Simulation summary

[r²SCAN with spin–orbit coupling + Boltzmann transport] Ca2Pt2Cd (Immm) (remark: the same calculation in r2SCAN missed its lab check): phonon-limited electrical resistivity along a at 673 K = 22.5 μΩ-cm, phonon-limited electrical resistivity along b at 673 K = 31.7 μΩ-cm, ρ_c(673 K), phonon-limited = 34.9 μΩ-cm, directionally averaged electron-phonon resistivity at 673 K = 28.7 μΩ-cm
[PBEsol + Boltzmann transport] C14 YOs2 (P63/mmc) (remark: the same calculation in r2SCAN missed its lab check; the phonons aren't converged; the lattice has imaginary phonons at 295 K in one or more functionals; the mean free path is too short for Boltzmann transport to be reliable): phonon-limited electrical resistivity along a at 673 K = 178 μΩ-cm, ρ_c(673 K), phonon-limited = 102 μΩ-cm, directionally averaged electron-phonon resistivity at 673 K = 142 μΩ-cm